Computed values

indium gallium oxide (amorphous, 3 In per 1 Ga), In atom (bonded to 6 O; 2.87 Å from the defect) at interstitial H (charge -1; as H on metal; nearest metals In at 1.8 Å, In at 2.0 Å, Ga at 2.4 Å, In at 2.9 Å and In at 3.5 Å)
functional: LAK on r²SCAN geometries
remark: such values missed their lab check, which had only other elements; a learned potential made the glass; usually not the lowest form at this charge; includes a lasting rearrangement of the glass
¹¹⁵In nuclear quadrupole coupling constant (C_Q): -121 MHz

amorphous mixed oxide of indium, gallium and zinc in the atomic proportions 3:2:1, In atom (neighbours O at 2.07, 2.10, 2.11, 2.13 and 2.34 Å; nearest metal Zn at 2.94 Å; 2.56 Å from the defect) at interstitial H (charge +1; as a hydroxyl; nearest metals In at 2.6 Å, Ga at 2.6 Å, In at 2.8 Å, In at 3.1 Å and In at 3.1 Å)
functional: HSE06 on r²SCAN geometries
remark: such values missed their lab check, which had only other elements; a learned potential made the glass; includes a lasting rearrangement of the glass
¹¹⁵In nuclear quadrupole coupling constant (C_Q): 112 MHz
EFG asymmetry parameter η: 0.63

low-density amorphous InGaZnO4 (5.53 g/cm³), In atom (neighbours O at 2.06, 2.07, 2.11 and 2.38 Å; H at 1.99 Å; nearest metal Zn at 3.21 Å; 1.99 Å from the defect) at interstitial H (charge -1; as H on metal; nearest metals In at 2.0 Å, In at 2.0 Å, Zn at 2.4 Å, Zn at 2.9 Å and In at 3.1 Å)
functional: HSE06 on r²SCAN geometries
remark: such values missed their lab check, which had only other elements; a learned potential made the glass; usually not the lowest form at this charge
¹¹⁵In nuclear quadrupole coupling constant (C_Q): -272 MHz
EFG asymmetry parameter η: 0.72

amorphous mixed oxide of indium, gallium and zinc in the atomic proportions 5:1:3, In atom (bonded to 6 O; 3.95 Å from the defect) at an O vacancy holding two H (charge 0; as two H on metals; the missing O was bonded to 3 In and 1 Ga; nearest metals Ga at 1.9 Å, In at 2.3 Å, In at 2.3 Å, In at 2.4 Å and In at 3.5 Å)
functional: HSE06 on r²SCAN geometries
remark: such values missed their lab check, which had only other elements; a learned potential made the glass; the sign means little, as η is near 1
¹¹⁵In nuclear quadrupole coupling constant (C_Q): -139 MHz

amorphous In-Ga-Zn oxide (In:Ga:Zn = 3:1:1), In atom (bonded to 6 O at 2.06 to 2.31 Å), defect-free, quenched sample 2
functional: LAK on r²SCAN geometries
remark: such values missed their lab check, which had only other elements; a learned potential made the glass
¹¹⁵In nuclear quadrupole coupling constant (C_Q): 81 MHz

amorphous mixed oxide of indium, gallium and zinc in the atomic proportions 3:1:2, In atom (bonded to 5 O and 1 H; to 6 O without the defect; 2.10 Å from the defect) at an O vacancy holding one H (charge +1; as H on metal; the missing O was bonded to 2 In, 1 Ga and 1 Zn; nearest metals Zn at 1.8 Å, In at 2.0 Å, In at 2.1 Å, Ga at 2.8 Å and Ga at 3.5 Å)
functional: HSE06 on r²SCAN geometries
remark: such values missed their lab check, which had only other elements; a learned potential made the glass
¹¹⁵In nuclear quadrupole coupling constant (C_Q): -212 MHz

amorphous In-Zn oxide (In:Zn = 5:1), In atom (bonded to 4 O; 3.72 Å from the defect) at an O vacancy (charge 0; the missing O was bonded to 3 In; nearest metals In at 1.9 Å, In at 2.5 Å, In at 2.5 Å, In at 3.1 Å and In at 3.3 Å)
functional: HSE06 on r²SCAN geometries
remark: such values missed their lab check, which had only other elements; a learned potential made the glass; it may ionize in a larger cell
¹¹⁵In nuclear quadrupole coupling constant (C_Q): -158 MHz

amorphous mixed oxide of indium, gallium and zinc in the atomic proportions 2:1:1, In atom (neighbours O at 2.12, 2.14, 2.15, 2.19 and 2.35 Å; H at 1.75 Å; nearest metal Ga at 2.97 Å; 1.75 Å from the defect) at interstitial H (charge -1; as H on metal; nearest metals In at 1.8 Å, In at 1.9 Å, Ga at 2.8 Å, In at 3.4 Å and Ga at 3.5 Å)
functional: LAK on r²SCAN geometries
remark: such values missed their lab check, which had only other elements; a learned potential made the glass; usually not the lowest form at this charge
¹¹⁵In nuclear quadrupole coupling constant (C_Q): -219 MHz
EFG asymmetry parameter η: 0.33

indium gallium oxide (amorphous, 1 In per 1 Ga), In atom (bonded to 6 O at 2.13 to 2.25 Å), defect-free, quenched sample 3
functional: LAK on r²SCAN geometries
remark: such values missed their lab check, which had only other elements; a learned potential made the glass
¹¹⁵In nuclear quadrupole coupling constant (C_Q): -96 MHz

amorphous mixed oxide of indium, gallium and zinc in the atomic proportions 4:1:1, In atom (bonded to 5 O and 1 H; to 5 O without the defect; 2.40 Å from the defect) at interstitial H (charge -1; as H on metal; nearest metals In at 1.8 Å, In at 2.0 Å, In at 2.4 Å, In at 3.2 Å and In at 3.6 Å)
functional: r²SCAN
remark: such values missed their lab check, which had only other elements; a learned potential made the glass; the structure isn't a minimum in HSE06; usually not the lowest form at this charge; includes a lasting rearrangement of the glass
¹¹⁵In nuclear quadrupole coupling constant (C_Q): -236 MHz
EFG asymmetry parameter η: 0.43

amorphous In-Ga-Zn oxide (In:Ga:Zn = 10:1:1), In atom (bonded to 6 O; 2.82 Å from the defect) at interstitial H (charge -1; as a hydroxyl; nearest metals In at 2.6 Å, Ga at 2.6 Å, Ga at 2.8 Å, In at 2.8 Å and In at 3.1 Å)
functional: HSE06 on r²SCAN geometries
remark: such values missed their lab check, which had only other elements; a learned potential made the glass; it may ionize in a larger cell; metals trap two of the electrons, and in HSE06 such forms are almost never as stable as charge +1; includes a lasting rearrangement of the glass
¹¹⁵In nuclear quadrupole coupling constant (C_Q): 195 MHz

amorphous mixed oxide of indium, gallium and zinc in the atomic proportions 2:2:1, In atom (bonded to 5 O at 2.07 to 2.27 Å), defect-free, quenched sample 6
functional: HSE06 on r²SCAN geometries
remark: such values missed their lab check, which had only other elements; a learned potential made the glass
¹¹⁵In nuclear quadrupole coupling constant (C_Q): -176 MHz

In2O3 in the amorphous phase, In atom (bonded to 5 O at 2.08 to 2.35 Å), defect-free, quenched sample 3
functional: LAK on r²SCAN geometries
remark: such values missed their lab check, which had only other elements; a learned potential made the glass
¹¹⁵In nuclear quadrupole coupling constant (C_Q): -203 MHz

indium zinc oxide (amorphous, 1 In per 2 Zn), In atom (bonded to 5 O; 2.72 Å from the defect) at an O vacancy holding one H (charge +1; as H on metal; the missing O was bonded to 3 In and 1 Zn; nearest metals Zn at 2.1 Å, In at 2.1 Å, In at 2.6 Å, In at 3.1 Å and In at 3.2 Å)
functional: LAK on r²SCAN geometries
remark: such values missed their lab check, which had only other elements; a learned potential made the glass
¹¹⁵In nuclear quadrupole coupling constant (C_Q): 187 MHz

amorphous mixed oxide of indium, gallium and zinc in the atomic proportions 1:1:4, In atom (bonded to 6 O; 3.96 Å from the defect) at an O vacancy (charge +2; the missing O was bonded to 1 In, 1 Ga and 1 Zn; nearest metals In at 2.2 Å, Zn at 2.3 Å, Ga at 2.8 Å, Zn at 3.1 Å and Zn at 3.4 Å)
functional: HSE06 on r²SCAN geometries
remark: such values missed their lab check, which had only other elements; a learned potential made the glass
¹¹⁵In nuclear quadrupole coupling constant (C_Q): 159 MHz

amorphous mixed oxide of indium, gallium and zinc in the atomic proportions 4:2:3, In atom (bonded to 6 O at 2.08 to 2.40 Å) (the higher in coupling of 2 such), defect-free, quenched sample 2
functional: r²SCAN with semicore states
remark: such values missed their lab check, which had only other elements; a learned potential made the glass
¹¹⁵In nuclear quadrupole coupling constant (C_Q): 291 MHz

amorphous mixed oxide of indium, gallium and zinc in the atomic proportions 2:1:2, In atom (bonded to 6 O at 2.10 to 2.60 Å), defect-free, quenched sample 3
functional: r²SCAN
remark: such values missed their lab check, which had only other elements; a learned potential made the glass; the sign means little, as η is near 1
¹¹⁵In nuclear quadrupole coupling constant (C_Q): -117 MHz
EFG asymmetry parameter η: 0.96

indium gallium oxide (amorphous, 1 In per 5 Ga), In atom (bonded to 5 O at 2.08 to 2.26 Å), defect-free, quenched sample 1
functional: r²SCAN with semicore states
remark: such values missed their lab check, which had only other elements; a learned potential made the glass
¹¹⁵In nuclear quadrupole coupling constant (C_Q): -325 MHz